Within r²SCAN+rVV10, a 3-atom Nb cluster on Si(111), with one H on each top Si atom (lowest form found, including any reaction with the surface) (remark: this method missed its lab check; it reacts with the surface, and a lower structure may well be missing) is found to have an energy released per atom when isolated adatoms aggregate into the cluster (positive if exothermic) of 1.76 eV, an energy per atom relative to the bulk metal of 1.60 eV and an Eb/n relative to isolated gas-phase atoms (positive = bound) of 5.16 eV.

a 4-atom Mo cluster on bare TiN(100) (lowest form found, unreacted with the surface) was studied in DFT-PBEsol (remark: the same calculation in r2SCAN+rVV10 missed its lab check; a cluster changed between flat and heaped in this method), where its energy released per atom when isolated adatoms aggregate into the cluster (positive if exothermic) equals 2.25 eV, its detachment energy of one atom to an isolated adatom equals 3.83 eV, its energy per atom relative to the bulk metal equals 1.97 eV, its Eb/n relative to isolated gas-phase atoms (positive = bound) equals 5.14 eV and its binding energy relative to separate adsorbed clusters of 2 and 2 atoms (positive if bound) equals 3.32 eV.